First-principles data

According to r²SCAN, a (10-13)-oriented ordered Li2Mg0.5Hg0.5 surface in P-3m1 has a γ_surf of 0.64 J/m2.

According to r2SCAN+rVV10, a (33-1)-oriented GaAl2Sb3 surface in Cc has a γ_surf of 0.74 J/m2.

According to r²SCAN, a (001)-oriented SrZnAs2O7 surface in P21/c has a γ_surf of 0.75 J/m2.

According to r²SCAN, a (110)-oriented Pt5In2 surface in Cccm has a γ_surf of 1.33 J/m2.

At the r²SCAN level, a (310)-oriented La3Pd6Ga2 surface in Im-3m shows a γ_surf of 1.19 J/m2.

According to r²SCAN, a (101)-oriented TaFeSi2 surface in Immm has a γ_surf of 2.29 J/m2.

According to r²SCAN, the (001) surface of MnFe8 in I4/mmm has a γ_surf of 1.79 J/m2.

At the r2SCAN+rVV10 level, a (110)-oriented Li2TlBi surface in Fm-3m shows a γ_surf of 0.52 J/m2.

At the r²SCAN level, the (201) surface of Gd2Pt2Cd in P4/mbm shows a γ_surf of 1.06 J/m2.

According to r²SCAN, a (111)-oriented La2NiO4 surface in P42/ncm has a γ_surf of 1.06 J/m2.

According to r²SCAN, the (20-1) surface of FeAlO4 in P21/c (remark: perhaps lowered by a distortion) has a γ_surf of 1.83 J/m2.

According to r²SCAN, a (301)-oriented Ta4W surface in I4/m has a γ_surf of 3.01 J/m2.